| Formula | System | Functional | Remark | ΔE vs. Pca2_1 [meV per formula unit] |
|---|---|---|---|---|
| Ti-doped tetragonal Hf₀.₂₅Zr₀.₇₅O₂ (P42/nmc) with 3.12% of the cation sites substituted | stress-free, one quasi-random Zr24Hf7TiO64 cell | r2SCAN+rVV10 | this method missed its lab check | 33.3 |
| antipolar orthorhombic (Pbca) Hf0.75Zr0.25O2 with uncompensated vacancies on 6.25% of the O sites | stress-free, one quasi-random Hf24Zr8O60 cell | LDA | not checked against measurements | -20.7 |
| tetragonal (P42/nmc) Hf0.5Zr0.5O2 with Ca on 6.25% of the cation sites and Ta on 12.5% of the cation sites | stress-free, one quasi-random Hf13Zr13Ta4Ca2O64 cell | r²SCAN | the same calculation in r2SCAN+rVV10 missed its lab check; the tetragonal cell is distorted, and is tetragonal only on average | 23.8 |
| t-ZrO₂:Tb (P42/nmc) with 12.5% Tb on the cation sublattice and 3.12% charge-compensating V_O on the O sublattice | stress-free, one quasi-random Zr28Tb4O62 cell | LDA | the same calculation in r2SCAN+rVV10 missed its lab check; a more distorted form of the stress-free polar phase is lower | -73.1 |
| tetragonal (P42/nmc) ZrO₂ co-doped with 3.12 at.% Ge and 3.12 at.% Ce (cation basis) | stress-free, one quasi-random Zr30GeCeO64 cell | PBEsol | the same calculation in r2SCAN+rVV10 missed its lab check | -7.9 |
| Gd-substituted m-phase Hf₀.₇₅Zr₀.₂₅O₂ (P21/c) with a Gd cation fraction of 6.25% and a compensating O-vacancy fraction of 1.56% | stress-free, one quasi-random Hf23Zr7Gd2O63 cell | PBEsol | not checked against measurements | -46.1 |
| tetragonal (P42/nmc) ZrO₂ doped with Sr on 3.12% of the cation sites, with compensating vacancies on 1.56% and uncompensated vacancies on 3.12% of the O sites | stress-free, one quasi-random Zr31SrO61 cell | r²SCAN | the same calculation in r2SCAN+rVV10 missed its lab check; the tetragonal cell has distorted in this method | 8.8 |
| P42/nmc-phase ZrO₂ whose cation sites are 6.25% Sc and whose anion sites are 3.12% Cl | stress-free, one quasi-random Zr30Sc2O62Cl2 cell | r²SCAN | the same calculation in r2SCAN+rVV10 missed its lab check; the tetragonal cell is distorted, and is tetragonal only on average | 28.9 |